DFT results

With rev-vdW-DF2, we obtain for the loss of one I atom from adsorbed SiH2I to the Ni/Si-terminated NiSi(111) surface, leaving SiH2* and I* (remark: not checked against measurements) a reaction energy (each species adsorbed separately) of -0.55 eV.
Calculations on the gas-phase dissociative electron attachment e⁻ + As(vinyl) → As + C2H3⁻ with CCSD(T)//ωB97X-D3(BJ) (remark: not checked against measurements) yield a thermochemical threshold energy at 0 K of 2.06 eV.
With transition-state theory on HSE06-D3(BJ)//r2SCAN+rVV10, we obtain for the reaction H2(g) + Cl* → H* + HCl(g) (exchange with a surface group; the two bonds swap partners) at a surface Si atom on Si(001)-(2×1):Cl at an in-plane strain of −1.5% (slab model with a 2.29 nm² lateral cell) (remark: not checked against measurements) a log10 of the rate of crossing the barrier in s⁻¹ (from the gas at 1 Torr, per free site, 400 °C) of -11.0, a log10 of the rate of crossing the barrier in s⁻¹ (from the gas at 1 Torr, per free site, 600 °C) of -7.5, a log10 of the rate of crossing the barrier in s⁻¹ (from the gas at 1 Torr, per free site, 800 °C) of -5.3 and a log10 of the rate of crossing the barrier in s⁻¹ (from the gas at 1 Torr, per free site, 1000 °C) of -3.7.
Calculations on the elementary step SiF2N(CH3)2* → SiFN(CH3)2* + F* on the Si-terminated (011) surface of PtSi (axes b < a < c) with harmonic transition-state theory on optB88-vdW//rev-vdW-DF2 (remark: the same calculation in rev-vdW-DF2 missed its lab check on barriers) yield a log10 of the forward rate constant in s⁻¹ (200 °C) of 2.9, a log10 of the forward rate constant in s⁻¹ (300 °C) of 4.7, a log10 of the forward rate constant in s⁻¹ (400 °C) of 6.0 and a log10 of the backward rate constant in s⁻¹ (300 °C, per site at unit coverages) of 4.3.